harmonic transition-state theory on r2SCAN+rVV10//rev-vdW-DF2 gives the surface reaction cyclo[CH(O)CH2CH2CHCHCH2CH2CH](ads) → cyclo[CCH2CH2CHCH(O)CH2CH2CH](ads) + H(ads) on Ir(211) (remark: the same calculation in rev-vdW-DF2 missed its lab check on barriers) a base-10 logarithm of the forward reaction rate constant in s⁻¹ at 200 °C of 13.0, a base-10 logarithm of the forward reaction rate constant in s⁻¹ at 300 °C of 13.1, a base-10 logarithm of the forward reaction rate constant in s⁻¹ at 400 °C of 13.1 and a log₁₀(k_−1/s⁻¹), reverse step, per site with θ = 1 for each reacting adsorbate, T = 300 °C of 4.9. harmonic transition-state theory on r2SCAN+rVV10//rev-vdW-DF2 gives the reaction Mo(N(CH3)2)4* → Mo(N(CH3)2)3* + N(CH3)2* on Mo(110) precovered with 4.6 O per nm² (1.75 nm² cell) (remark: the same calculation in rev-vdW-DF2 missed its lab check on clean surfaces' barriers; the barrier may be too high, as the path starts above the reactants' lowest state; the saddle has no imaginary mode on a rigid slab; may be too fast, as any rise to the separated fragments isn't counted) a base-10 logarithm of the forward reaction rate constant in s⁻¹ at 200 °C of 8.2, a base-10 logarithm of the forward reaction rate constant in s⁻¹ at 300 °C of 8.9, a base-10 logarithm of the forward reaction rate constant in s⁻¹ at 400 °C of 9.5 and a log10(reaction probability per collision from the gas) at 300 °C, site blocking by the layer ignored of 0.0. harmonic transition-state theory on RPBE//rev-vdW-DF2 gives the reaction cyclo[C(C)CHCHCHCH]* + O* → cyclo[C(C)CCHCHCH]* + OH* on Rh(111) a log₁₀(k1/s⁻¹), forward step, per site with θ = 1 for each adsorbed reactant, T = 200 °C of -3.8, a log₁₀(k1/s⁻¹), forward step, per site with θ = 1 for each adsorbed reactant, T = 300 °C of -0.8, a log₁₀(k1/s⁻¹), forward step, per site with θ = 1 for each adsorbed reactant, T = 400 °C of 1.3 and a log₁₀(k_−1/s⁻¹), reverse step, per site with θ = 1 for each reacting adsorbate, T = 300 °C of 4.5. harmonic transition-state theory on RPBE//rev-vdW-DF2 gives the reaction CH3C(C)O* → CH2C(C)O* + H* on Ru(10-15) a base-10 logarithm of the forward reaction rate constant in s⁻¹ at 200 °C of 9.8, a base-10 logarithm of the forward reaction rate constant in s⁻¹ at 300 °C of 10.3, a base-10 logarithm of the forward reaction rate constant in s⁻¹ at 400 °C of 10.6 and a log₁₀(k_−1/s⁻¹), reverse step, per site with θ = 1 for each reacting adsorbate, T = 300 °C of 7.0. harmonic transition-state theory on rev-vdW-DF2 predicts that the reaction H2O* + Cl* → HCl* + OH* on the Co/Si-terminated CoSi(100) surface (remark: this method missed its lab check on barriers; only an estimate, as no saddle converged) has a log₁₀(k1/s⁻¹), forward step, per site with θ = 1 for each adsorbed reactant, T = 200 °C of 7.6, a log₁₀(k1/s⁻¹), forward step, per site with θ = 1 for each adsorbed reactant, T = 300 °C of 8.4, a log₁₀(k1/s⁻¹), forward step, per site with θ = 1 for each adsorbed reactant, T = 400 °C of 8.9 and a log₁₀(k_−1/s⁻¹), reverse step, per site with θ = 1 for each reacting adsorbate, T = 300 °C of 12.1. harmonic transition-state theory on r2SCAN+rVV10//rev-vdW-DF2 predicts that the step Sc(CH3NC(CH3)NCH2)* → Sc* + CH3NC(CH3)NCH2* on the Al/Sc-terminated Al3Sc(111) surface (remark: the same calculation in rev-vdW-DF2 missed its lab check on barriers; no saddle was found on the path) has a base-10 logarithm of the forward reaction rate constant in s⁻¹ at 200 °C of -0.5, a base-10 logarithm of the forward reaction rate constant in s⁻¹ at 300 °C of 1.8, a base-10 logarithm of the forward reaction rate constant in s⁻¹ at 400 °C of 3.5 and a log₁₀(k_−1/s⁻¹), reverse step, per site with θ = 1 for each reacting adsorbate, T = 300 °C of 10.0. harmonic transition-state theory on r2SCAN+rVV10//rev-vdW-DF2 gives the loss of one H atom from adsorbed CH2CHCH to the Al/Ir-terminated IrAl(110) surface, leaving CHCHCH* and H* (remark: the same calculation in rev-vdW-DF2 missed its lab check on barriers) a base-10 logarithm of the forward reaction rate constant in s⁻¹ at 200 °C of 11.3, a base-10 logarithm of the forward reaction rate constant in s⁻¹ at 300 °C of 11.7, a base-10 logarithm of the forward reaction rate constant in s⁻¹ at 400 °C of 11.9 and a log₁₀(k_−1/s⁻¹), reverse step, per site with θ = 1 for each reacting adsorbate, T = 300 °C of 5.8. harmonic transition-state theory on RPBE//rev-vdW-DF2 gives the reaction Ta(NH2)F* → TaF* + NH2* on N-terminated ε-TaN(10-11) a base-10 logarithm of the forward reaction rate constant in s⁻¹ at 200 °C of 6.1, a base-10 logarithm of the forward reaction rate constant in s⁻¹ at 300 °C of 7.3, a base-10 logarithm of the forward reaction rate constant in s⁻¹ at 400 °C of 8.1 and a log₁₀(k_−1/s⁻¹), reverse step, per site with θ = 1 for each reacting adsorbate, T = 300 °C of 6.8. harmonic transition-state theory on r2SCAN+rVV10//rev-vdW-DF2 predicts that CH3CH2CH2* → CH3CHCH2* + H* on the Si-terminated C54-TiSi2(111) surface (remark: the same calculation in rev-vdW-DF2 missed its lab check on barriers) has a base-10 logarithm of the forward reaction rate constant in s⁻¹ at 200 °C of -0.7, a base-10 logarithm of the forward reaction rate constant in s⁻¹ at 300 °C of 1.7, a base-10 logarithm of the forward reaction rate constant in s⁻¹ at 400 °C of 3.4 and a log₁₀(k_−1/s⁻¹), reverse step, per site with θ = 1 for each reacting adsorbate, T = 300 °C of 5.5. harmonic transition-state theory on RPBE//rev-vdW-DF2 predicts that the elementary step CHCCH* + * → CHC* + CH* on Cu(111) has a base-10 logarithm of the forward reaction rate constant in s⁻¹ at 200 °C of -5.8, a base-10 logarithm of the forward reaction rate constant in s⁻¹ at 300 °C of -2.5, a base-10 logarithm of the forward reaction rate constant in s⁻¹ at 400 °C of -0.1 and a log₁₀(k_−1/s⁻¹), reverse step, per site with θ = 1 for each reacting adsorbate, T = 300 °C of 6.7. harmonic transition-state theory on RPBE//rev-vdW-DF2 gives the reaction CH3CCHC(CH3)O* → CH3C(CH)O* + CH3C* on Al/Co-terminated CoAl(110) a base-10 logarithm of the forward reaction rate constant in s⁻¹ at 200 °C of 9.9, a base-10 logarithm of the forward reaction rate constant in s⁻¹ at 300 °C of 10.6, a base-10 logarithm of the forward reaction rate constant in s⁻¹ at 400 °C of 11.1 and a log₁₀(k_−1/s⁻¹), reverse step, per site with θ = 1 for each reacting adsorbate, T = 300 °C of 1.4. harmonic transition-state theory on optB88-vdW//rev-vdW-DF2 gives the reaction MoO2Cl2* + SiCl3* → MoO2Cl* + SiCl4* on Si-terminated hexagonal MoSi2(10-11) (remark: the same calculation in rev-vdW-DF2 missed its lab check on barriers; the surface itself rearranges; close to its periodic image, so may depend on the cell's size; only an estimate, as no saddle converged; further bonds break past the saddle) a log₁₀(k1/s⁻¹), forward step, per site with θ = 1 for each adsorbed reactant, T = 200 °C of 5.1, a log₁₀(k1/s⁻¹), forward step, per site with θ = 1 for each adsorbed reactant, T = 300 °C of 6.5, a log₁₀(k1/s⁻¹), forward step, per site with θ = 1 for each adsorbed reactant, T = 400 °C of 7.4 and a log₁₀(k_−1/s⁻¹), reverse step, per site with θ = 1 for each reacting adsorbate, T = 300 °C of 8.3. harmonic transition-state theory on optB88-vdW//rev-vdW-DF2 predicts that the bond scission step SiIN(C(CH3)(NCH3))(CH3)* → SiN(C(CH3)(NCH3))(CH3)* + I* on the Si termination of NiSi2(111) (remark: the same calculation in rev-vdW-DF2 missed its lab check on barriers) has a base-10 logarithm of the forward reaction rate constant in s⁻¹ at 200 °C of 9.9, a base-10 logarithm of the forward reaction rate constant in s⁻¹ at 300 °C of 10.3, a base-10 logarithm of the forward reaction rate constant in s⁻¹ at 400 °C of 10.6 and a log₁₀(k_−1/s⁻¹), reverse step, per site with θ = 1 for each reacting adsorbate, T = 300 °C of 9.8. harmonic transition-state theory on optB88-vdW//rev-vdW-DF2 gives the reaction Ti(N(CH3)2)2(NH2)Cl* → Ti(N(CH3)2)2(NH)Cl* + H* on N/Ti-terminated TiN(100) (remark: the same calculation in rev-vdW-DF2 missed its lab check on barriers) a base-10 logarithm of the forward reaction rate constant in s⁻¹ at 200 °C of 1.4, a base-10 logarithm of the forward reaction rate constant in s⁻¹ at 300 °C of 3.4, a base-10 logarithm of the forward reaction rate constant in s⁻¹ at 400 °C of 4.8 and a log₁₀(k_−1/s⁻¹), reverse step, per site with θ = 1 for each reacting adsorbate, T = 300 °C of 5.0. harmonic transition-state theory on optB88-vdW//rev-vdW-DF2 predicts that the reaction Ti(N(CH3)2)2Cl2* + AlH(CH3)2* → Ti(N(CH3)2)2Cl* + AlH(CH3)2Cl* on Al-terminated γ-TiAl(110) (remark: the same calculation in rev-vdW-DF2 missed its lab check on barriers; the saddle is only one stage's, and another may be higher; DFT didn't follow the whole path) has a log₁₀(k1/s⁻¹), forward step, per site with θ = 1 for each adsorbed reactant, T = 200 °C of 6.1, a log₁₀(k1/s⁻¹), forward step, per site with θ = 1 for each adsorbed reactant, T = 300 °C of 7.5 and a log₁₀(k1/s⁻¹), forward step, per site with θ = 1 for each adsorbed reactant, T = 400 °C of 8.4. harmonic transition-state theory on rev-vdW-DF2 predicts that the WCl6 + SiI3 → WCl5 + SiClI3 reaction with all species adsorbed on the Si-terminated (112) surface of the tetragonal phase of WSi2 (remark: this method missed its lab check on barriers; only an estimate, as no saddle converged; further bonds break past the saddle) has a log₁₀(k1/s⁻¹), forward step, per site with θ = 1 for each adsorbed reactant, T = 200 °C of 0.1, a log₁₀(k1/s⁻¹), forward step, per site with θ = 1 for each adsorbed reactant, T = 300 °C of 2.2 and a log₁₀(k1/s⁻¹), forward step, per site with θ = 1 for each adsorbed reactant, T = 400 °C of 3.7. harmonic transition-state theory on rev-vdW-DF2 predicts that the reaction Rh(acac)* + H* → Rh* + Hacac* on Si-terminated MnP-type RhSi(011) (axes b < a < c) (Hacac: acetylacetone (enol), acac: acetylacetonate) (remark: this method missed its lab check on barriers; the saddle is only one stage's, and another may be higher; the barrier may be far too high, as the path may not begin at the reactant's lowest pose; DFT didn't follow the whole path) has a log₁₀(k1/s⁻¹), forward step, per site with θ = 1 for each adsorbed reactant, T = 200 °C of -4.3, a log₁₀(k1/s⁻¹), forward step, per site with θ = 1 for each adsorbed reactant, T = 300 °C of -0.9, a log₁₀(k1/s⁻¹), forward step, per site with θ = 1 for each adsorbed reactant, T = 400 °C of 1.4 and a log₁₀(k_−1/s⁻¹), reverse step, per site with θ = 1 for each reacting adsorbate, T = 300 °C of 10.8. harmonic transition-state theory on RPBE//rev-vdW-DF2 predicts that the RuCl4* + AlH2* → AlH2Cl* + RuCl3* step on the (100) surface of RuAl with Al termination has a log₁₀(k1/s⁻¹), forward step, per site with θ = 1 for each adsorbed reactant, T = 200 °C of 3.4, a log₁₀(k1/s⁻¹), forward step, per site with θ = 1 for each adsorbed reactant, T = 300 °C of 5.1 and a log₁₀(k1/s⁻¹), forward step, per site with θ = 1 for each adsorbed reactant, T = 400 °C of 6.2. harmonic transition-state theory on optB88-vdW//rev-vdW-DF2 predicts that the reaction NiI* → Ni* + I* on Ni-terminated δ-Ni2Si(100) (axes b < a < c) (remark: the same calculation in rev-vdW-DF2 missed its lab check on barriers; no saddle was found on the path) has a base-10 logarithm of the forward reaction rate constant in s⁻¹ at 200 °C of 6.0, a base-10 logarithm of the forward reaction rate constant in s⁻¹ at 300 °C of 7.3, a base-10 logarithm of the forward reaction rate constant in s⁻¹ at 400 °C of 8.3 and a log₁₀(k_−1/s⁻¹), reverse step, per site with θ = 1 for each reacting adsorbate, T = 300 °C of 8.9. harmonic transition-state theory on rev-vdW-DF2 predicts that the surface step WOCl4* + H* → WOCl3* + HCl* on the (110) face of tungsten (remark: this method missed its lab check on barriers; the barrier may be far too high, as the path may not begin at the reactant's lowest pose; only an estimate, as no saddle converged) has a log₁₀(k1/s⁻¹), forward step, per site with θ = 1 for each adsorbed reactant, T = 200 °C of -7.3, a log₁₀(k1/s⁻¹), forward step, per site with θ = 1 for each adsorbed reactant, T = 300 °C of -3.3, a log₁₀(k1/s⁻¹), forward step, per site with θ = 1 for each adsorbed reactant, T = 400 °C of -0.6 and a log₁₀(k_−1/s⁻¹), reverse step, per site with θ = 1 for each reacting adsorbate, T = 300 °C of 5.4. harmonic transition-state theory on optB88-vdW//rev-vdW-DF2 predicts that the reaction Ru(Cp)* → Ru* + (Cp)* on Ru/Si-terminated CsCl-type RuSi(110) (remark: the same calculation in rev-vdW-DF2 missed its lab check on barriers) has a base-10 logarithm of the forward reaction rate constant in s⁻¹ at 200 °C of -6.7, a base-10 logarithm of the forward reaction rate constant in s⁻¹ at 300 °C of -3.3, a base-10 logarithm of the forward reaction rate constant in s⁻¹ at 400 °C of -1.0 and a log₁₀(k_−1/s⁻¹), reverse step, per site with θ = 1 for each reacting adsorbate, T = 300 °C of 11.9. harmonic transition-state theory on RPBE//rev-vdW-DF2 predicts that the reaction CH3NCH2* → CH3NCH* + H* on Si-terminated ZrSi2(021) (axes c < a < b) has a base-10 logarithm of the forward reaction rate constant in s⁻¹ at 200 °C of 5.7, a base-10 logarithm of the forward reaction rate constant in s⁻¹ at 300 °C of 7.0, a base-10 logarithm of the forward reaction rate constant in s⁻¹ at 400 °C of 8.0, a log₁₀(k_−1/s⁻¹), reverse step, per site with θ = 1 for each reacting adsorbate, T = 300 °C of 1.9 and a log₁₀ of the surface reaction probability per collision from the gas phase at 300 °C of -4.7. harmonic transition-state theory on rev-vdW-DF2 gives the elementary step RhH* + H* ⟶ Rh* + H2* on Al/Rh-terminated RhAl(110) (remark: this method missed its lab check on barriers; only an estimate, as no saddle converged) a log₁₀(k1/s⁻¹), forward step, per site with θ = 1 for each adsorbed reactant, T = 200 °C of -1.8, a log₁₀(k1/s⁻¹), forward step, per site with θ = 1 for each adsorbed reactant, T = 300 °C of 0.7, a log₁₀(k1/s⁻¹), forward step, per site with θ = 1 for each adsorbed reactant, T = 400 °C of 2.4 and a log₁₀(k_−1/s⁻¹), reverse step, per site with θ = 1 for each reacting adsorbate, T = 300 °C of 4.9. harmonic transition-state theory on optB88-vdW//rev-vdW-DF2 predicts that the dissociation of CH3CHC* into CH2CHC* and H* on the Si-terminated HfSi(210) surface (lattice parameters b < c < a) (remark: the same calculation in rev-vdW-DF2 missed its lab check on barriers) has a base-10 logarithm of the forward reaction rate constant in s⁻¹ at 200 °C of 6.7, a base-10 logarithm of the forward reaction rate constant in s⁻¹ at 300 °C of 7.7, a base-10 logarithm of the forward reaction rate constant in s⁻¹ at 400 °C of 8.4 and a log₁₀(k_−1/s⁻¹), reverse step, per site with θ = 1 for each reacting adsorbate, T = 300 °C of 8.3.